Simulation summary

When polar orthorhombic (Pca21) ZrO2 with Sr on 6.25% of the cation sites and Nb on 12.5% of the cation sites (stress-free, one Zr26Nb4Sr2O64 SQS, most favourable unconstrained ferroelectric reversal path identified in a cell of 32 f.u.) is calculated with HSE06 on r²SCAN+rVV10 geometries, the calculated band gap (at the transition state) is 4.61 eV.

We ran HSE on (Mg, Mo) co-doped monoclinic ZrO2 (P21/c) with 6.25% Mg and 6.25% Mo on the cation sites (fully relaxed, single Zr28Mg2Mo2O64 SQS) (remark: not checked against measurements) and found that its calculated band gap (counting any defect levels) is 3.35 eV.